First-principles data

PET-OMat-S (machine-learned potential) run on CoFeN2 (cobalt iron nitride) [P-4m2, No. 115], +0.8% biaxial strain parallel to (001) finished: volume per atom = 9.5 Å^3/atom